[r2SCAN+U] LiYF4 (YLF) (space group I4_1/a), spin polarization neglected: formation energy = -4.07 eV/atom